| compound | space group | case | theory | VBM depth below vacuum [eV] |
|---|---|---|---|---|
| ZnMg₅O₆(100) slab | C2/m | 19.0 Å thick | DFT (PBEsol) | 4.98 |
| Pb₂SnS₃(100) slab | Immm | 8.3 Å thick | HSEsol | 4.88 |